Simulation summary

Compound  Space group  System  Method  Remark  Result
SrPd2As2P2  Immm  -  HSE  -  cell volume per atom 21 Å³ per atom
YPd₅Al  P4/mmm  nickel-for-palladium substitution (12-fold site), 1-in-20 replacement  optPBE-vdW  doubtful: it includes the strain energy of another functional's geometry  substitutional energy 1.0 eV
Nb2Al  I4/mcm  Zn substituting for Al, 1 in 16  r²SCAN  -  density of electronic states g(E) within roughly 0.4 eV on either side of the Fermi level 0.660 states/eV per atom
Y3TaO7  Cmcm  Hf substituting for Ta, 1 in 4  RS-DDH  -  calculated energy of the lowest unoccupied state relative to the highest occupied state 0.000 eV; largest local magnetic moment (spin contribution) 0.274 Bohr magnetons